Computed values

Compound & Space group & System & Method & DOS near EF (about ±0.4 eV) [states/eV per atom] \\
\hline
YNi2GeP & I4mm & As substituting for Ge, 1 in 5 & r²SCAN & 0.453 \\
Ca2Pd7GaP3 & I-4m2 & neutral Pd vacancy (site 3 of 4), 26-atom cell & HSE06 & 0.296 \\